formula; symmetry; case; functional; WF [eV]
tetragonal Ca₄PSn (101) surface; P4/mmm; 8.2 Å thick; DFT-LDA; 2.1
orthorhombic BaIr₂Sn₂ (010) surface; Fddd; 11.5 Å thick; MS0; 3.7
Zr4C3P; R-3m; (11-20) surface, 8.4 Å film; HSE06 hybrid DFT; 3.7
trigonal Fe₅Si (10-10) surface; P-3m1; 13.6 Å thick; EV93; 3.7
cubic CoGeSn (110) surface; F-43m; 14.5 Å thick; DFT-LDA; 4.8
tetragonal Fe₄MgRh₅ (110) surface; P4/mmm; 4.2 Å thick; HSE06 hybrid DFT; 4.4
hexagonal CuTe₂Ti₆ (10-10) surface; P-62m; 18.3 Å thick; r2SCAN+SOC; 3.7
orthorhombic As₄B₂In₃P (010) surface; Imm2; 7.6 Å thick; r2SCAN+D4; 4.6